Calculated properties

Within r2SCAN+D3(BJ), HfZrTiS6 (No. 8) (-1.2% uniaxial strain parallel to [010]) is found to have a longest Zr bond length in the first coordination shell of 2.583 Å and an average lateral strain of 0.224 %.
Within r²SCAN, Ag2GaBS4 (I-4) is found to have a m$_h$* (harmonic average over directions) of 0.847 mₑ.